Computed values

Ti3Fe2Si3 (0001) (P63/mcm) by r2SCAN -> WF 4.10 eV
Ti3SnC (Pm-3m) by r2SCAN -> maximum local moment m_max 0.42 μB, net magnetization 0.00 T, magnitude of the spin polarization at the Fermi level 0.00 %, energy change from FM to the most stable non-FM ordering -14 meV per magnetic atom
Ca3MgSe4 (Cmmm) by r2SCAN+rVV10 -> E_form -2.09 eV per atom
Cu5S4 (I-42m) by r2SCAN -> E_form -0.27 eV per atom
CeAu4Zn2 (I4/mmm) by r2SCAN (remark: the magnetic order is undecided) -> magnetization M 0.00 Bohr magnetons per atom
ordered Sn0.5Ge0.25Si0.25 (I-42d) by HSE06 -> magnetization M 0.00 Bohr magnetons per atom
Na2Y2(PO4)2(SO4) (Cc) by a fit to the RPA's screening (on r2SCAN's bands) -> inverse screening length 1.33 Å⁻¹
RaGe7N10 (100) (Pc) by r2SCAN (remark: may be polar) -> specific surface energy 1.77 J/m2
Th4Os2I3 (P-3m1) by r2SCAN+rVV10 -> E_form -0.92 eV per atom
CeFeB4 (Pbam) by r2SCAN -> E_form -0.51 eV per atom
Sc6CdTe2 (10-10) (P-62m) by r2SCAN+rVV10 -> WF 3.54 eV
Sm2RuGa3 (P63/mmc) by r2SCAN (remark: 4f levels left out) -> calculated energy band gap 0.00 eV
C3A (Ca3Al2O6) (P1) by HSE06 -> calculated lowest direct bandgap 5.75 eV
CoNi7Si8 (P-1), (100) surface, no spin by PBEsol -> specific surface energy 2.12 J/m2
Cr3Si-type Mo3Os (100), sites: 1 by RPA, on RPBE's structures -> adsorption energy of OH in the random phase approximation -1.55 eV
LaPd2Cu (110) (Pnma) by r2SCAN -> WF 3.60 eV